Simulation summary

Sn2PtS3Se3 [Cm] was studied in rVV10, where its hole mass (harmonic mean over directions) equals 0.369 m_e.

Within PBEsol, Li4TaBiV2O12 [R3] is found to have a hole mass (harmonic mean over directions) of 1.609 m_e, a shear modulus (Hill average) of 52.42 GPa, a Young's modulus (Hill average) of 134.9 GPa, an elastic constant C11 of 185.2 GPa, an elastic constant C12 of 62.75 GPa and an elastic constant C13 of 59.39 GPa.

ordered In0.5Ga0.5Se [R3m] was studied in MS2, where its hole mass (harmonic mean over directions) equals 0.208 m_e.

Cd2MgZnTe4 [P-42m] was studied in r2SCAN, where its hole mass (harmonic mean over directions) equals 0.281 m_e.

Within PBE+D3(BJ), ordered GaTe0.5Se0.5 [R3m] (remark: doubtful: the gap is so narrow that the bands may be inverted) is found to have a hole mass (harmonic mean over directions) of 0.128 m_e.

NaLiCo2O4 [C2/m] was studied in PBEsol (remark: doubtful), where its hole mass (harmonic mean over directions) equals 4.427 m_e.

A sheet of W2S3Se [Pm] (1 layer) was studied in r²SCAN+D3(BJ), where its hole mass (harmonic mean over directions) equals 0.406 m_e.

Within r²SCAN+D3(BJ)-ATM, K2O6BrCl [R3m] is found to have a hole mass (harmonic mean over directions) of 1.953 m_e, a highest zone-centre vibration of the computed cell of 942.7 cm⁻¹ and an energy of mixing from KO3Br and KO3Cl in the R3m structure of 7.195 meV/atom.